Simulation summary

[r2SCAN+rVV10] hydroxylated (-111) surface of monoclinic ZrO₂ with 4.5 bridging OH groups per nm², C atom (bonded to 2 H and 2 C) of intact adsorbed Si(nPr)(OMe)3, adsorption density 0.75 nm⁻² (remark: a bond of the surface opens): bond length d(C-H) = 1.09 Å, minimum bond distance r_min(C–C) = 1.52 Å, C-C bond length (max) = 1.54 Å, vertical offset Δz from the highest non-H atom of the pre-adsorption surface = 3.1 Å
[RPBE//rev-vdW-DF2] the reaction ZrCpCl3* + AlCl3* → ZrCpCl2* + AlCl4* on Al-terminated D023-ZrAl3(110) (remark: further bonds break past the saddle): Ea relative to separately adsorbed reactants = 0.73 eV
[r2SCAN+rVV10] GaS-supported PtSSe layer (Se-Pt-S bottom to top) in AbbA BaC registry, anion positions in capital letters, lowest plane first, strained to remove the lattice mismatch (remark: not checked against measurements): interlayer gap Δz between the interfacial atomic planes = 3.236 Å, potential step (top vacuum minus bottom vacuum) = -793.5 mV, interlayer shear frequency ωS in the rigid-layer model = 14.6 cm⁻¹, wavenumber of the rigid-layer breathing mode = 28.2 cm⁻¹, Δne transferred from the lower to the upper layer = 1.69 ×10¹² cm⁻²
[HISS] rutile (titanium dioxide), Ru(Ti), N↑ − N↓ equivalent to 1 μB at q = +3 and 2 μB at q = +2 (remark: depends on the cell's size; such values missed their lab check): reorganization energy in charge state +3, from the optimized geometry of charge state +2 = 0.75 eV, SHR in charge state +3, from the geometry of charge state +2 = 22, ħω_eff, charge state q = +3, along the +3/+2 configuration coordinate = 26 meV, reorganization energy in charge state +2, from the optimized geometry of charge state +3 = 0.96 eV, SHR in charge state +2, from the geometry of charge state +3 = 28, ħω_eff, charge state q = +2, along the +3/+2 configuration coordinate = 28 meV